Simulation summary

Cd2ScSbO6 [No. 146] by r2SCAN meta-GGA -> slope of Eg versus pressure 33.2 meV/GPa, theoretical volume deformation potential of the band gap aV -5.40 eV, theoretical logarithmic volume derivative of the minimum direct bandgap -5.40 eV, bulk modulus 163 GPa
Pr4Mg7Ge6 [No. 12] by r2SCAN meta-GGA -> modulus of elasticity in shear 46.5 GPa, modulus of elasticity 112 GPa, Poisson's ratio ν 0.21, ρ_calc 4.92 g/cm3, bulk modulus 63.3 GPa, universal elastic anisotropy index 0.18
Pt2Cu5 [No. 12] by r2SCAN meta-GGA -> maximum ρλ over the transport axes 12.7 ×10⁻¹⁶ Ω m²
LiMnCrF6 [P-31c] by r2SCAN+U -> width of the fully spin-polarized energy window below the VBM 2.65 eV, opposite-spin CBM relative to the overall CBM 0.74 eV
Sr4HgSn2 [R-3m] by r2SCAN shifted to the HSE06 gap -> index of refraction at 589 nm for light polarized perpendicular to the c-axis 3.30, nc(589 nm) 3.43
Zr2Ni2P3 [No. 12] by r2SCAN meta-GGA (remark: metallic, and in good metals electrons carry most of the heat) -> B/G 1.99, speed of longitudinal sound waves 6.60 km/s, transverse acoustic velocity 3.62 km/s, average sound velocity 4.03 km/s, Debye temperature TD 486 K, minimum phonon thermal conductivity 1.3 W/mK
Y3Mn2C6 [P63/m] by r2SCAN meta-GGA -> volume magnetization μ0M 0.24 T, spin polarisation P(EF) 0.0 %
TiV5Mn6 [No. 65] by r2SCAN + spin-orbit coupling -> magneto-crystalline anisotropy energy density K_MCA 0.033 MJ/m³, anisotropy energy E_ani 0.0030 meV per magnetic atom, spin magnetization μ₀M 0.15 T
CuZn2Ga [No. 59] by r2SCAN meta-GGA -> Im ε_inter at ħω = 0.5 eV 96, Im ε_inter at ħω = 0.75 eV 61, Im ε_inter at ħω = 1 eV 44, Im ε_inter at ħω = 1.25 eV 39, Im ε_inter at ħω = 1.5 eV 35, Im ε_inter at ħω = 2 eV 36
zirconium tetrachloride [No. 13] by HSE06 hybrid DFT -> theoretical bandgap 4.8 eV
Y2Pd4Ga5 [No. 69] by r2SCAN meta-GGA -> electric field gradient Vzz at Y 10.6 ×10²¹ V/m², electric field gradient asymmetry η at the yttrium nucleus 0.10, electric field gradient Vzz at Pd -3.02 ×10²¹ V/m², electric field gradient asymmetry η at the palladium nucleus 0.76, magnitude of CQ(Pd) 48.2 MHz, Pd NQR frequency ν_NQR (highest line) 13.3 MHz
Tl3MgIn3Br8 [No. 166] by r2SCAN+rVV10 -> electric field gradient Vzz at Tl 7.32 ×10²¹ V/m², electric field gradient asymmetry η at the thallium nucleus 0.41, electric field gradient Vzz at Mg 0.019 ×10²¹ V/m², electric field gradient asymmetry η at the magnesium nucleus 0.00, magnitude of CQ(Mg) 0.091 MHz, Mg NQR frequency ν_NQR (highest line) 0.027 MHz
C12H11ClN4O [No. 2] by r2SCAN+rVV10 shifted to the HSE06 gap -> principal refractive index at 589 nm (29° from b) 1.67, refractive index (589 nm, 31° from c) 1.89, refractive index at 589 nm in a direction 48° from the a axis 2.15
Sr(AsF3)(AsF6)2 [No. 19] by r2SCAN + spin-orbit coupling -> energy separation of the spin-split valence bands 2 meV, spin splitting ΔCB 3 meV
cobalt(II) oxide [No. 166] by r2SCAN+U -> electron mass m* in the basal (ab) plane 1.5 m_e, electron effective mass along c 2.4 m_e
CaRhSi2 [No. 63] by r2SCAN meta-GGA -> real part of the dielectric constant at a wavelength of 633 nm -3.9, ε″(633 nm) 10
Sm3ReO7 [No. 38] by r2SCAN shifted to the HSE06 gap (remark: 4f levels left out) -> theoretical energy difference ΔE (absorption onset minus band gap) 0.15 eV, photon energy at which the direct absorption coefficient reaches 10 μm⁻¹ 2.91 eV, α_dir(589 nm) 4.4 per μm, ideal solar cell efficiency for a 0.5 μm thick absorber with direct absorption only 16.5 %
LaNiBi [F-43m] by r2SCAN meta-GGA -> volume 25 Å³/atom
Ca9Sn3N2 [No. 164] by r2SCAN meta-GGA -> Sn 5s PDOS per atom integrated over occupied states 1.7, Sn 5s-band center vs. EF (occupied states) -6.41 eV, Sn 5p PDOS per atom integrated over occupied states 4.3, Sn 5p-band center vs. EF (occupied states) -0.88 eV, N 2p PDOS per atom integrated over occupied states 4.9, N 2p-band center vs. EF (occupied states) -1.92 eV
CoPd12Au3 [No. 123] by r2SCAN meta-GGA -> magnetic moment per atom 0.3 μB/atom
TiNb4V [No. 2] by r2SCAN meta-GGA -> Ti 3d PDOS per atom integrated over occupied states 2.8, Ti 3d-band center vs. EF (occupied states) -1.27 eV, Nb 4d PDOS per atom integrated over occupied states 4.3, Nb 4d-band center vs. EF (occupied states) -1.75 eV, V 3d PDOS per atom integrated over occupied states 3.8, V 3d-band center vs. EF (occupied states) -1.46 eV
Sr2(CN2)Br2 [No. 12] by r2SCAN meta-GGA -> energy above hull (E_hull) 0.0 meV atom⁻¹, energy of cohesion 4.98 eV/atom, ρ_calc 3.86 g/cm3
GaTi2Te4 [No. 12] by r2SCAN+rVV10 -> magnitude of the spin contribution to the titanium magnetic moment in the presence of SOC 0.73 μ_B
Mn4(C2O4)(PO4)2·2H2O [P21/c] by HSE06 hybrid DFT -> theoretical bandgap 3.7 eV
Ba2CdS2F2 [P-4m2] by r2SCAN meta-GGA -> m*_DOS (electrons) 0.42 m_e, NC (300 K) 6.7e+18 cm⁻³, energy separation to the next conduction band 0.86 eV, effective mass (holes) 1.7 m_e, hole density-of-states effective mass 4.8 m_e, valence band effective density of states Nv at room temperature 2.7e+20 cm⁻³
IrIn2 [No. 140] by r2SCAN meta-GGA -> bulk modulus B 92 GPa
hydrazoic acid [No. 9] by r2SCAN+rVV10 -> effective electron mass in the b direction 3.2 m_e, electron effective mass along the a axis 3.3 m_e
Sc2Co3Pt [No. 194] by r2SCAN meta-GGA -> enthalpy of formation -0.6 eV/atom
Ba3ZrSn2O9 [P-3m1] by r2SCAN meta-GGA -> r²SCAN energy gap without spin-orbit interaction 3.52 eV
CaYPd4 [No. 216] by r2SCAN meta-GGA -> bare plasma frequency ωpl 3.84 eV, vF,rms 4.19 ×10⁵ m/s, electrical resistivity times electron MFP 15.5 ×10⁻¹⁶ Ω m²
Sr2EuV2O8 [No. 166] by r2SCAN meta-GGA -> magnitude of CQ(Eu) 557 MHz, Eu NQR frequency ν_NQR (highest line) 167 MHz, electric field gradient Vzz at V -0.71 ×10²¹ V/m², electric field gradient asymmetry η at the vanadium nucleus 0.00, magnitude of CQ(V) 0.890 MHz, V NQR frequency ν_NQR (highest line) 0.191 MHz
Np(PO4)Cl [No. 12] by r2SCAN meta-GGA -> energy separation to the next valence band of the same spin 0.00 eV